DFT results

tetragonal Ca₅Si₃ [I4/mcm], on the lattice of La5Si3
functional: PBEsol
average nearest-neighbor distance: 2.941 Å
average Ca-site bond length (first coordination sphere): 3.292 Å

tetragonal MnCo₇ [P4/mmm], +4.5% uniaxial strain along [100], other dimensions held
functional: PBEsol
average nearest-neighbor distance: 2.428 Å
minimum first-shell coordination distance d_min of Mn: 2.470 Å
maximum first-shell Mn–neighbour separation r_max: 2.527 Å

orthorhombic CsCu₂I₃ [Cmcm], +2.25% biaxial strain in the (010) plane, other dimensions held
functional: r²SCAN
average nearest-neighbor distance: 2.854 Å
minimum first-shell coordination distance d_min of Cs: 3.981 Å
maximum first-shell Cs–neighbour separation r_max: 4.136 Å

orthorhombic ordered In₀.₇₅Ga₀.₂₅S [Cmmm], on the lattice of In3GaSe4
functional: PBEsol
average nearest-neighbor distance: 2.801 Å
mean bond length between the S site and its 6 nearest neighbours: 2.871 Å

monoclinic Cs₅RbBr₆ [P2/m], -2.4% uniaxial strain along [100], other dimensions held
functional: PBE
average nearest-neighbor distance: 3.704 Å
minimum first-shell coordination distance d_min of Br: 3.660 Å
maximum first-shell Br–neighbour separation r_max: 4.403 Å

trigonal Zn₃SSeTe [P3m1], -1.5% biaxial strain in the (0001) plane, other dimensions held
functional: PBEsol
average nearest-neighbor distance: 2.391 Å
minimum first-shell coordination distance d_min of Te: 2.530 Å
maximum first-shell Te–neighbour separation r_max: 2.604 Å

NbReS4, sheet, +1.6% biaxial strain in its plane
functional: PBE
average nearest-neighbor distance: 2.421 Å
thickness excluding van der Waals radii: 3.161 Å
minimum first-shell coordination distance d_min of Nb: 2.464 Å
maximum first-shell Nb–neighbour separation r_max: 2.477 Å

cubic ordered Ba₀.₅Sr₀.₅Hf₀.₅Ti₀.₅O₃ [F4̄3m], +3.6% biaxial strain in the (110) plane, other dimensions held
functional: PBE
average nearest-neighbor distance: 2.218 Å
minimum first-shell coordination distance d_min of O: 2.025 Å
maximum first-shell O–neighbour separation r_max: 2.145 Å

rhombohedral In₂ZnO₄ [R3m], on the lattice of Sc2ZnO4
functional: PBE
average nearest-neighbor distance: 2.034 Å
average In-site bond length (first coordination sphere): 2.141 Å

tetragonal LaPt₂Si₂ [I4/mmm], on the lattice of LuPt2Si2
functional: PBEsol
average nearest-neighbor distance: 2.516 Å
mean bond length between the La site and its 16 nearest neighbours: 3.157 Å

monoclinic AlW₃Mo₄ [P2], +3.6% shear strain between [010] and [100]
functional: r²SCAN
average nearest-neighbor distance: 2.690 Å
minimum first-shell coordination distance d_min of W: 2.688 Å
maximum first-shell W–neighbour separation r_max: 2.768 Å

CoHfO3 [R3c], on the lattice of MnHfO3
functional: PBE
remark: doubtful: the run may have ended in a false, metastable or unconverged electronic or spin state
average nearest-neighbor distance: 2.090 Å
mean bond length between the Co site and its 3 nearest neighbours: 2.145 Å

cubic AuZn [Fd3̄m], on the lattice of LiZn
functional: PBEsol
average nearest-neighbor distance: 2.614 Å
mean bond length between the Au site and its 8 nearest neighbours: 2.614 Å

orthorhombic ordered Sn₀.₁₂₅Ge₀.₁₂₅Si₀.₇₅ [Amm2], +1.6% uniaxial strain along [010], other dimensions held
functional: r²SCAN
average nearest-neighbor distance: 2.408 Å
minimum first-shell coordination distance d_min of Sn: 2.524 Å
maximum first-shell Sn–neighbour separation r_max: 2.555 Å

SrVSb2 [I4/mmm], on the lattice of SrVBi2
functional: PBEsol
average nearest-neighbor distance: 3.038 Å
average Sb-site bond length (first coordination sphere): 3.136 Å

GeSi2O6 [C2], +1.5% uniaxial strain along [010], other dimensions held
functional: PBE
average nearest-neighbor distance: 1.645 Å
minimum first-shell coordination distance d_min of O: 1.628 Å
maximum first-shell O–neighbour separation r_max: 1.754 Å

orthorhombic NaHg₃O₂ [Pmma], on the lattice of InHg3O2
functional: PBE
average nearest-neighbor distance: 2.262 Å
mean bond length between the Na site and its 2 nearest neighbours: 2.217 Å

monoclinic ordered Sn₀.₂₅Ge₀.₇₅Se [Cm], +2.25% shear strain between [001] and [010]
functional: PBEsol
average nearest-neighbor distance: 2.680 Å
minimum first-shell coordination distance d_min of Se: 2.633 Å
maximum first-shell Se–neighbour separation r_max: 3.128 Å

In6Te3Se2S [Cm], +3.38% shear strain between [010] and [001]
functional: PBE+D3(BJ)
average nearest-neighbor distance: 2.715 Å
minimum first-shell coordination distance d_min of In: 2.584 Å
maximum first-shell In–neighbour separation r_max: 2.822 Å

monoclinic V₂W₃ [C2/m], +3.6% uniaxial strain along [001], other dimensions held
functional: PBEsol
average nearest-neighbor distance: 2.619 Å
minimum first-shell coordination distance d_min of V: 2.606 Å
maximum first-shell V–neighbour separation r_max: 3.125 Å

Nb4N3 [I4/mmm], on the lattice of Mo4N3
functional: LDA
average nearest-neighbor distance: 2.096 Å
average Nb-site bond length (first coordination sphere): 2.103 Å

In5P4Sb [I-4m2], +2% uniaxial strain along [100], other dimensions held
functional: PBEsol
average nearest-neighbor distance: 2.596 Å
minimum first-shell coordination distance d_min of Sb: 2.772 Å
maximum first-shell Sb–neighbour separation r_max: 2.778 Å

monoclinic MgMnSeTe [Pm], +2% uniaxial strain along [001], other dimensions held
functional: PBEsol
average nearest-neighbor distance: 2.747 Å
minimum first-shell coordination distance d_min of Te: 2.817 Å
maximum first-shell Te–neighbour separation r_max: 2.986 Å

monoclinic MnCl₂ [C2/m], -3.6% biaxial strain in the (001) plane, other dimensions held
functional: rVV10
average nearest-neighbor distance: 2.513 Å
minimum first-shell coordination distance d_min of Cl: 2.513 Å
maximum first-shell Cl–neighbour separation r_max: 2.520 Å